Calculations on the (110) face of monoclinic ReTl₂Cl₂Br₄ (space group C2/m) (23.0-Å-thick slab) with r2SCAN+rVV10 (remark: not the ground state) yield a surface formation energy of 0.17 J m-2.
With PET-MAD-S 1.6 (machine-learned potential), we obtain for the (100) face of tetragonal AlZn₄Cu₄ (space group I4/mmm) (7.8-Å-thick slab) a surface formation energy of 1.39 J m-2.
With HSE06 hybrid DFT, we obtain for the (112̄0) face of rhombohedral NiPtFe₂ (space group R3̄m) (5.2-Å-thick slab) (remark: doubtful: it includes the strain energy of another functional's geometry) a surface formation energy of 1.75 J m-2.
Calculations on the (101̄1) face of rhombohedral Ir₂Sc₄Si (space group R3̄m) (15.4-Å-thick slab) with r2SCAN meta-GGA yield a surface formation energy of 1.71 J m-2.
With HSEsol, we obtain for the (112̄0) face of rhombohedral cadmium monosulfide (CdS) (space group R3m) (4.1-Å-thick slab) (remark: doubtful: it includes the strain energy of another functional's geometry) a surface formation energy of 0.37 J m-2.
With DFT-LDA, we obtain for the (010) surface of Sc6SiSe5 (space group C2/m) (17.2 Å film) (remark: doubtful: it includes the strain energy of another functional's geometry) a surface formation energy of 1.07 J m-2.
Calculations on the (100) surface of Au4Ag5 (space group I4/mmm) (8.6 Å film) with DFT (PBEsol) yield a surface formation energy of 1.23 J m-2.
With SG4, we obtain for the (101) face of tetragonal Al₄Ru₅Nb (space group P4/mmm) (8.9-Å-thick slab) (remark: doubtful: it includes the strain energy of another functional's geometry) a surface formation energy of 2.94 J m-2.
With vdW-DF2, we obtain for the (010) face of monoclinic AuRuLa₄ (space group C2/c) (12.7-Å-thick slab) (remark: doubtful: it includes the strain energy of another functional's geometry) a surface formation energy of 0.64 J m-2.
With HSE06 hybrid DFT, we obtain for the (100) face of tetragonal KRb₄F₅ (space group I4/mmm) (5.9-Å-thick slab) a surface formation energy of 0.37 J m-2.
Calculations on the (112̄0) face of rhombohedral BiCuS₂ (space group R3̄m) (8.3-Å-thick slab) with HSE06 hybrid DFT yield a surface formation energy of 0.16 J m-2.
With r2SCAN meta-GGA, we obtain for the (110) face of tetragonal AlCu₂Ta (space group P4mm) (8.0-Å-thick slab) a surface formation energy of 2.08 J m-2.